With DFT-r2SCAN, we obtain for an O atom (bonded to 3 In and 1 Zn at 2.02 to 2.34 Å) in amorphous InGaZnO4 (a-InGaZnO4) (defect-free, quenched sample 5) (remark: such values missed their lab check; a learned potential made the glass) a quadrupole coupling C_Q of ¹⁷O of 2.14 MHz and a field-gradient asymmetry η of 0.68.